Computed values

Formula  Case  Functional  Remark  Result
clean (110) surface of AlAs  reaction GaCl(g) → GaCl* (adsorption of a growth species), 1.36 nm² cell  HSE06-D3(BJ)//r2SCAN+rVV10  its k-points omit Γ, so the gap may be too wide  calculated gap of the thin slab with its surface states before adsorption 2.20 eV; HOMO energy of the slab before adsorption vs. vacuum -6.00 eV; LUS of the slab before adsorption vs. E$_{vac}$ -3.80 eV; calculated slab band gap with the molecule adsorbed 2.19 eV; E$_{HOMO}$ − E$_{vac}$ of the slab with the molecule adsorbed -5.83 eV; E$_{LUMO}$ of the slab after adsorption, referenced to the vacuum level -3.64 eV
aqueous cleavage of the Al-O bond of Al(OH)2(H2O)-OSi(OH)3 (a cluster model of a silicate of Al) by water (helped by NH3)  3 further explicit waters, etchant at 1 mol/L, hydrolysis  ωB97M-V/C-PCM//B3LYP-D4  this method missed its lab check; the change with temperature is unreliable; the metal has fewer neighbors than in many solids, so may react far more easily than its film; the metal may hold too few waters; ωB97M-V's barriers on metals are below measured ones; forms with a further bridge, which can be much lower, were left out  log10(k$_{Eyring}$/s⁻¹) per bond at 80 °C with 1 mol/L etchant 2.4
GaN (gallium nitride)  sulfur-for-nitrogen substitution paired with a vacancy on the gallium sublattice (S$_{N}$–V$_{Ga}$), net spin 1 μB at charge -1 and 0 μB at charge -2  HSE06  -  (-/2-) double acceptor level above the valence band 1.88 eV; (-/2-) double acceptor level below the conduction band 1.33 eV
m-hafnium oxide  tungsten-for-hafnium substitution paired with a vacancy on the oxygen sublattice (W$_{Hf}$–V$_{O}$), charge -1, spin 3/2, on the O site with 3 Hf at a mean 2.08 Å, about C1 symmetry, nucleus: O with 2 Hf at 2.03 to 2.13 Å and 1 W at 2.07 Å, 2.07 Å from the atom with the most spin  PBEsol on HSE06 geometries  -  ¹⁷O isotropic hyperfine coupling constant 1.80 MHz; anisotropic part b of the ¹⁷O hyperfine interaction (A∥ = a$_{iso}$ + 2b) 2.16 MHz; eQV_zz/h at the ¹⁷O nucleus -2.17 MHz; local spin population from Voronoi analysis 0.132 electrons